Simulation summary

At the HSE06 level, Cu on B's site in cubic BAs (space group F-43m) shows a nearest-neighbour distance dNN of Cu (neighbour: As), charge -2 of 2.19 Å and an off-center distance of the Cu dopant, charge state -2 of 0.01 Å.

According to r²SCAN+rVV10, copper replacing aluminum (Cu_Al) in ordered In0.75Al0.25As (space group P-43m) (an ordered alloy) (remark: this charge state isn't settled) has a nearest-neighbour distance dNN of Cu (neighbour: As), charge 0 of 2.36 Å and an off-center distance of the Cu dopant, charge state 0 of 0.07 Å.

At the DD-RSH-CAM level, a copper interstitial defect (Cu_i) in zinc blende indium arsenide shows a nearest-neighbour distance dNN of Cu (neighbour: As), charge +1 of 2.50 Å.

According to DD-RSH-CAM, a copper interstitial defect (Cu_i) in cubic gallium arsenide has a nearest-neighbour distance dNN of Cu (neighbour: As), charge +1 of 2.41 Å.